{"compound": "4H-silicon carbide", "system": "C–F complex (C(Si)–Fᵢ), on the hexagonal site of Si, net spin 1 μB at charge 0 and 0 μB at charge -1, in a metastable form at charge -1", "method": "DFT (r2SCAN)", "remark": "one charge is never the lowest (negative U); the pair isn't bound at some charges", "mass-weighted displacement ΔQ between the charge states (0/-1) [amu^½ Å]": 2.14, "largest displacement of an atom between the charge states (0/-1) [Å]": 0.34}
{"compound": "second intermediate in the aqueous cleavage of the Si-Si bond of SiH2-SiH2 in the ring SiH2(SiH2)4 (a cluster model of amorphous silicon) by OH⁻", "system": "3 further explicit waters, etchant at 1 mol/L, associative path; at this point: with the bond broken and a new group on the center", "method": "ωB97M-V/SMD//B3LYP-D4", "intrinsic atomic orbital charge on the central Si [e]": 0.87, "intrinsic atomic orbital charge on the leaving Si [e]": -0.35, "Si-O Wiberg bond order (new bond)": 0.77}
{"compound": "amorphous In2O3", "system": "O atom (bonded to 4 In; 3.35 Å from the defect) at interstitial H (charge -1; as a hydroxyl; nearest metals In at 2.3 Å, In at 2.7 Å, In at 2.7 Å, In at 2.8 Å and In at 3.1 Å)", "method": "DFT (r2SCAN)", "remark": "such values missed their lab check; a learned potential made the glass; it may ionize in a larger cell; metals trap two of the electrons, and in HSE06 such forms are almost never as stable as charge +1; includes a lasting rearrangement of the glass; the sign means little, as η is near 1", "quadrupole coupling C_Q of ¹⁷O [MHz]": 2.53, "field-gradient asymmetry η": 0.99}
{"compound": "(101) face of alpha-cristobalite SiO₂ carrying 4.9 hydroxyls per square nanometre as single silanols", "system": "O atom (in C3H9O4Si; bonded to 2 O) of the adsorbed product of the step O-SiHMe(OEt)* + O3 → O-SiH(OEt)(OOOMe)* (earlier: SiHMe(OEt)2 binds at O-H and loses OEt as EtOH), coverage 0.61 per nm²", "method": "r2SCAN ΔSCF on r2SCAN+rVV10 geometries", "remark": "its lab check passed, but had no case like this; the product may have lower forms; less sure, as electrons probably drifted into a level that the hole pulls down", "core-level O 1s binding energy (from the vacuum level of the adsorbate-free surface, calibrated to one measured line) [eV]": 540.50, "core-level O 1s binding-energy shift (relative to the substrate's own line) [eV]": 2.53, "final-state (screening) part of the O 1s shift (relative to the substrate's own line) [eV]": -0.51}
{"compound": "monoclinic gallium oxide", "system": "N–vacancy complex (NO–VGa), on the Ga site with 4 O neighbours at a mean 1.84 Å and the O site with 3 Ga neighbours at a mean 1.91 Å, net spin 1 μB at charge +3 and 0 μB at charge +2, in a metastable form at charge +2", "method": "DFT (r2SCAN)", "remark": "one charge is never the lowest (negative U); the same atoms are lower as another defect; it has rearranged away from the named sites; from an extrapolated curve; such barriers missed their lab check, and real ones can be far lower", "classical capture barrier from the configuration-coordinate curves (electron capture at charge +3) [eV]": 0.07, "Marcus capture barrier (electron capture at charge +3) [eV]": 0.04}
{"compound": "hydroxylated anatase TiO₂(001) surface (4.7 terminal OH/nm²)", "system": "I atom (in H2ISi; bonded to Si; accepting 2 H bonds from O) of reacted SiH2I2 (split into H2ISi (on O) and I (on Ti)), coverage 0.78 per nm²", "method": "PBEsol ΔSCF on r2SCAN+rVV10 geometries", "remark": "its lab check passed, but had no case like this; the real surface's full reconstruction is left out; other products may be lower", "core-level I 3d5/2 binding energy (from the vacuum level of the adsorbate-free surface, calibrated to one measured line) [eV]": 625.39}
{"compound": "reaction Al(N(CH₃)₂)2(EtCp)* → Al(N(CH₃)₂)(EtCp)* + N(CH₃)₂* on Al-terminated Ni₂Al₃(101̄1)", "method": "harmonic transition-state theory on rev-vdW-DF2", "remark": "this method missed its lab check on barriers; an adsorbate's ring lies on the surface, and has nearly left its metal; the barrier may be far too high, as the path may not begin at the reactant's lowest pose", "log10 of the forward rate constant in s⁻¹ (200 °C)": 5.0, "log10 of the forward rate constant in s⁻¹ (300 °C)": 6.5, "log10 of the forward rate constant in s⁻¹ (400 °C)": 7.6}
{"compound": "hexagonal boron nitride", "system": "Br on the N site (BrN)", "method": "DD-RSH-CAM", "distance from the Br atom to its nearest neighbour, B (charge -3) [Å]": 2.12, "displacement of the Br atom from the lattice site (charge -3) [Å]": 2.82}
{"compound": "initially bare monoclinic HfO2(-111), after adding 5.3 HF per nm²", "system": "one impact of a neutral 25 eV Ar atom, incident along the normal, on a line that passes 1.68 Å from H 0.8 Å below the top and 1.51 Å from O 1.7 Å below the top, slab at 0 K", "method": "r2SCAN molecular dynamics", "remark": "one trajectory, not a mean", "greatest depth of the Ar (below the host's highest atom, negative above it) [Å]": 1.05, "closest approach of the projectile to any F atom [Å]": 2.82, "closest approach of the projectile to any H atom [Å]": 1.89, "closest approach of the projectile to any Hf atom [Å]": 1.60, "closest approach of the projectile to any O atom [Å]": 1.99}
{"compound": "amorphous In-Ga-Zn oxide (In:Ga:Zn = 4:1:1)", "system": "metal with a share of the trapped electrons at interstitial H (charge -1; with two electrons trapped on metals)", "method": "HSE06 on r2SCAN geometries", "remark": "such values missed their lab check, which had only other elements; a learned potential made the glass; some sites may ionize in a larger cell; some sites aren't minima in HSE06; most sites include a lasting rearrangement of the glass; most sites are probably less stable than at charge +1", "size of the quadrupole coupling C_Q of ¹¹⁵In (mean over 46 sites where that is In) [MHz]": 276, "size of the quadrupole coupling C_Q of ¹¹⁵In (lowest of 46 sites where that is In) [MHz]": 72, "size of the quadrupole coupling C_Q of ¹¹⁵In (highest of 46 sites where that is In) [MHz]": 467, "scatter (1σ) of the size of the quadrupole coupling C_Q of ¹¹⁵In (over 46 sites where that is In) [MHz]": 83, "size of the quadrupole coupling C_Q of ¹¹⁵In (mean over the 13 sites where it's bonded to 3 O) [MHz]": 323, "size of the quadrupole coupling C_Q of ¹¹⁵In (mean over the 23 sites where it's bonded to 4 O) [MHz]": 266}
{"compound": "amorphous In-Ga-O with In:Ga = 1:1", "system": "O atom (bonded to 1 In and 2 Ga; 1.63 Å from the defect) at interstitial H (charge -1; as a hydroxyl; nearest metals Ga at 2.3 Å, Ga at 2.6 Å, In at 2.6 Å, Ga at 2.6 Å and In at 2.7 Å)", "method": "LAK on r2SCAN geometries", "remark": "such values missed their lab check; a learned potential made the glass; metals trap two of the electrons, and in HSE06 such forms are almost never as stable as charge +1; includes a lasting rearrangement of the glass", "quadrupole coupling C_Q of ¹⁷O [MHz]": 2.94}
{"compound": "hydroxylated (0001) slab of hexagonal La₂O₃ (OH coverage: 10.0 nm⁻²)", "system": "surface O atom (bonded to 5 La; 3.4 Å below the adsorbate-free surface's top heavy atom) beside the adsorbed product of the step O-H* + O-AlMe2* → (O)2AlMe* + CH4 (earlier: AlMe3 monomer binds at O-H and loses Me as CH4), coverage 0.83 per nm²", "method": "PBEsol ΔSCF on r2SCAN+rVV10 geometries", "remark": "its lab check passed, but had no case like this; one of several forms of this termination; the surface is metastable, as it has a lower form; the product may have lower forms; a little less sure, as it converged slowly", "core-level O 1s binding energy (from the vacuum level of the adsorbate-free surface, calibrated to one measured line) [eV]": 531.89}
{"compound": "Si-site P complexed with H in the vicinity of the Si(001)–Si₂N₂O interface", "system": "3.5 Å into the Si from interface 1", "method": "DFT (r2SCAN)", "remark": "one site in one model; includes a wider rearrangement of the stack; an unsure charge correction; not checked against measurements", "binding energy (positive if bound) relative to a free H atom (charge +1 before and after) [eV]": 2.96, "binding energy (positive if bound) relative to a free H atom (Fermi level at the VBM of Si) [eV]": 3.38, "binding energy (positive if bound) relative to a free H atom (Fermi level at mid-gap of Si) [eV]": 3.00, "binding energy (positive if bound) relative to a free H atom (Fermi level at the CBM of Si) [eV]": 2.96}
{"compound": "cubic ordered Mg₀.₇₅Cd₀.₂₅Te", "space_group": "P4̄3m", "system": "Si on the Cd site (SiCd), an ordered alloy", "method": "r2SCAN+rVV10", "Bader charge of the Si atom (defect charge +2) [e]": 0.85, "Bader charge of the Si atom (defect charge +1) [e]": 0.60, "Bader charge of the Si atom (defect charge 0) [e]": 0.50, "Bader charge of the Si atom (defect charge -1) [e]": 0.06}
{"compound": "IrO(acac)* on Ir(100)", "system": "acac: acetylacetonate", "method": "rev-vdW-DF2", "shortest bond from adsorbate Ir to surface Ir [Å]": 2.54, "shortest bond from adsorbate C to surface Ir [Å]": 2.17, "shortest bond from adsorbate O to surface Ir [Å]": 1.97, "longest C-C bond length within the adsorbate [Å]": 1.52, "longest Ir-O bond length within the adsorbate [Å]": 2.11, "longest C-O bond length within the adsorbate [Å]": 1.41}
{"compound": "reaction chd* → cyclo[CH2CHCHCHCHCH]* + H* on Rh(111) precovered with 1.9 (MeCp) per nm²", "system": "1.57 nm² cell, chd: 1,3-cyclohexadiene", "method": "r2SCAN+rVV10//rev-vdW-DF2", "remark": "the same calculation in rev-vdW-DF2 missed its lab check on clean surfaces' barriers; the saddle is mainly another motion than the bond's breaking; the slab's lower magnetic state isn't used; the clean surface's cell may differ in width; the clean surface's value is doubtful", "energy of the transition state less that on the clean surface, both relative to the gas [eV]": 0.38}
{"compound": "amorphous In-Zn-O with In:Zn = 2:1", "system": "O atom (bonded to 2 In and 1 Zn; to 2 In and 2 Zn without the defect; 2.56 Å from the defect) at an O vacancy (charge +2; the missing O was bonded to 4 In and 1 Zn; nearest metals Zn at 2.3 Å, In at 2.4 Å, In at 2.4 Å, In at 2.5 Å and In at 2.8 Å)", "method": "LAK on r2SCAN geometries", "remark": "such values missed their lab check; a learned potential made the glass; includes a lasting rearrangement of the glass", "quadrupole coupling C_Q of ¹⁷O [MHz]": 5.11}
{"compound": "interstitial F in amorphous Ga-Zn-O with an Ga/Zn atomic ratio of 1/2", "system": "at a site where it rests at charge -1 as a fluoride ion, with F bonded to Zn at 2.04 Å, Zn at 2.11 Å, Zn at 2.14 Å, Fermi level at the conduction band minimum, against ½F2", "method": "hybrid DFT (HSE06)", "remark": "a learned potential made the glass; not checked against measurements; one site in one model", "formation energy (charge -1) [eV]": -3.55}
{"compound": "monoclinic IGZO", "space_group": "P2/m", "system": "W–Zn complex (WIn–ZnGa), Ga and Zn ordered in rows, charge 0, spin 1, on the In site with 6 O at a mean 2.19 Å, about Cs symmetry, nucleus: O with 1 Zn at 2.02 Å, 1 W at 2.03 Å and 2 In at 2.21 to 2.23 Å, 2.03 Å from the atom with the most spin, mean of 2 alike", "method": "r2SCAN on HSE06 geometries", "remark": "sensitive to the k-mesh; in a test radical the isotropic part was over 25% off the all-electron value", "isotropic ¹⁷O hyperfine coupling a [MHz]": -6.07, "axial ¹⁷O hyperfine coupling b (A∥ = a + 2b) [MHz]": -2.28}
{"compound": "Zn on Ga's site with added H near the interface of Si3N4 on the polar faces of GaN", "system": "3.5 Å into the GaN from interface 1, the Ga face, (0001), of GaN against Si3N4", "method": "HISS", "remark": "one site in one model; shallow levels aren't counted; its depth differs with its charge", "stable charge across the gap of GaN [e]": 0.00}
{"compound": "gas-phase dissociation Zr(SiMe3)(OMe)3⁻ → Zr(OMe)3 + SiMe3⁻", "method": "ωB97M-V//ωB97X-D3(BJ)", "remark": "not checked against measurements; the ion is at best metastable; a dipole-bound anion wouldn't show in this basis", "dissociation energy at 0 K [eV]": 1.61}
{"compound": "SiBrI2 adsorbed on Si-terminated ZrSi2(021) (axes c < a < b)", "method": "optB88-vdW//rev-vdW-DF2", "remark": "the same calculation in rev-vdW-DF2 missed its lab check; some starts fell apart, so it may be short-lived", "formation energy (against HBr(g), SiH4(g), HI(g) and H2(g)) [eV]": -3.62}
{"compound": "amorphous mixed oxide of indium, gallium and zinc in the atomic proportions 2:3:1", "system": "O atom (bonded to 2 In and 1 Ga; 3.42 Å from the defect) at interstitial H (charge -1; as a hydroxyl; nearest metals Ga at 2.4 Å, Ga at 2.8 Å, Zn at 2.8 Å, In at 2.9 Å and In at 3.1 Å)", "method": "LAK on r2SCAN geometries", "remark": "such values missed their lab check; a learned potential made the glass; it may ionize in a larger cell; metals trap two of the electrons, and in HSE06 such forms are almost never as stable as charge +1; includes a lasting rearrangement of the glass", "quadrupole coupling C_Q of ¹⁷O [MHz]": 4.52}
{"compound": "amorphous Ga-Zn oxide (Ga:Zn = 5:1)", "system": "Ga atom (bonded to 5 O at 1.91 to 2.06 Å), defect-free, quenched sample 4", "method": "LAK on r2SCAN geometries", "remark": "such values missed their lab check; a learned potential made the glass", "quadrupole coupling C_Q of ⁷¹Ga [MHz]": -5.6}